First-principles data

crystal	symmetry	method	remark	ΔH_mix relative to Cs2BaZn2Se4 (C2/m) and Cs2BaCa2Se4 (C2/m) [meV atom⁻¹]
Cs2BaCaZnSe4	Cm, No. 8	r2SCAN+D3(BJ)	doubtful: it includes the strain energy of another functional's geometry	10.21